DFT results

Q: What does rev-vdW-DF2 give for P_ad on the (100) face of W (P coverage 1.2 atoms/nm², lowest-energy site)?
A: The frequency ν of the softest of the three localized P modes with the host held fixed is 275 cm⁻¹, the middle of three vibrational eigenfrequencies with only the P atom free to move is 290 cm⁻¹ and the frequency ν of the stiffest of the three localized P modes with the host held fixed is 292 cm⁻¹.

Q: What does rev-vdW-DF2 give for the first-order saddle point for P diffusion into the Si-terminated tetragonal MoSi<sub>2</sub>(112) surface (phosphorus coverage 1.2 nm⁻², connecting the most favorable sites at most 2.15 Å and 2.15–4.3 Å beneath the surface) (remark: the saddle leads to a state with a displaced host atom)?
A: The P vibrational frequency (lower of two transverse modes, frozen lattice) is 272 cm⁻¹ and the wavenumber ν̃ of the higher of two localised P modes across the path in a static lattice is 345 cm⁻¹.